Calculated properties

With HSE06, we obtain for m-hafnium dioxide a computed band gap of 5.71 eV. In experiments on it, the band gap is 5.7 eV (monoclinic).
With r²SCAN, we obtain for the (001) face of Be1 Ga4 Ir6 Zn1 (P4mm) a surface energy of 1.85 J/m2.
With RPBE, we obtain for the (0001) surface of Hf5Rh2B12 (R-3m) an adsorption energy of O by RPBE of 1.19 eV.
With r²SCAN, we obtain for NBT (NaBiTi2O6) (I4mm) a net moment of 0.00 μB/atom.
With r2SCAN+U, we obtain for In2 Ni2 O7 (Fd-3m) a bulk modulus of 228 GPa.
With PET-MAD corrected by r2SCAN+U, by classical dynamics, we obtain for Ba2 Bi2 O5 (Pnnm) (element: O, temperature: 1200, vacancies: 2) (remark: from a line fitted to a curved Arrhenius plot) an activation energy of O's diffusion with 2% of its sites empty, in dynamics under a potential corrected by DFT of 1.01 eV.
With r2SCAN, without spin-orbit coupling, averaged at 300 K, over all directions, we obtain for yttrium oxyorthogermanate (Y2GeO5) (C2/c) a mean hole mass of 3.99 mₑ.
With r2SCAN+rVV10, we obtain for Bi9 Pb8 Te9 (Amm2) (nonmagnetic calculation) a volume of 34.4 Å³/atom.
With G0W0 with the Bethe-Salpeter equation (from r2SCAN), we obtain for aluminium nitride (AlN) (Pm-3n) a computed optical gap by G0W0 and the Bethe-Salpeter equation of 4.44 eV, an energy of the lowest direct exciton by G0W0 and the Bethe-Salpeter equation of 4.44 eV and a computed binding energy of the exciton that the optical gap counts of 0.30 eV. As measured, AlN (phase not stated) has a band gap of 6.2 eV (298 K, second group's measurement, ±0.1 eV, optical absorption).
With r2SCAN+rVV10, we obtain for the (211) face of germanium(IV) sulfide (GeS2) (I-43m) a surface energy of 0.45 J/m2.
With r2SCAN+rVV10, we obtain for the (0001) face of Hg1 O1 S1 (R-3m) (remark: the crystal distorts in a learned potential) a semilocal ionisation energy of 7.31 eV and a semilocal electron affinity of 5.41 eV.
Calculations on Al2 Mg1 O6 Sn1 (R3) with r²SCAN yield a net moment of 0.00 μB/atom.
Calculations on Pt2Nb4N3 (P-3m1) with r²SCAN yield a bulk modulus of 276 GPa.
Calculations on ZnIBr (Pmmn) with HSE06 yield a computed band gap of 3.14 eV.
With the study of a defect (r2SCAN, along one configuration coordinate), we obtain for K on Ba's site in Ba3PtZrSe2S4 (Cc) a room-temperature width of the acceptor's emission band of 0.37 eV and a defect's Huang-Rhys factor of 15.2.
With RPBE, we obtain for the (110) face of Co2 Ge1 Zn1 (Fm-3m) an adsorption energy of H by RPBE of -0.55 eV, an adsorption energy of S by RPBE of -1.50 eV and an adsorption energy of H less that of S by RPBE of 0.95 eV.
Calculations on a neutral titanium vacancy in In2 N7 Ti6 (P-3m1) (Ti-rich limit) with r²SCAN yield a defect formation energy of 3.20 eV.
Calculations on Ni2InSi2 (I4/mmm) with r²SCAN yield a density of 6.52 g/cm³, an energy above competing phases of 249 meV/atom, a cohesive energy of 4.34 eV/atom and a states at Fermi level of 0.45 per eV per atom.
With r²SCAN, we obtain for C2 O4 Ti9 (P-3c1) a share of the equilibrium shape on {0001} of 8 %.
Calculations on Cu1 N5 Ta2 Zn2 (Cmc2_1) with r²SCAN yield a density of 8.29 g/cm³, an energy above competing phases of 88 meV/atom and a cohesive energy of 5.34 eV/atom.
With r²SCAN, we obtain for Cu1 Ir2 Ru2 (P-3m1) a bulk modulus of 306 GPa.
With r2SCAN+rVV10, we obtain for Ag2HgSnSe3S (Cm) a density of 6.27 g/cm³, an energy above competing phases of 24 meV/atom and a cohesive energy of 2.98 eV/atom.
Calculations on Cu1 Li1 Lu2 Se4 (P2_1/c) with r²SCAN yield a net moment of 0.00 μB/atom.
Calculations on TiV2C2 (R-3m) with LDA yield an energy of formation of -0.70 eV/atom.